Q: What does HISS give for Mn2YBiO6 (R3) (on the lattice of Mg2YBiO6)?
A: The calculated band-gap energy is 2.37 eV.